{"compound": "W2MoCrC4", "space_group": "Cm", "method": "SCAN", "remark": "doubtful: it includes the strain energy of another functional's geometry", "energy relative to the Pmm2 order with 44% unlike pairs [meV/atom]": -3.690}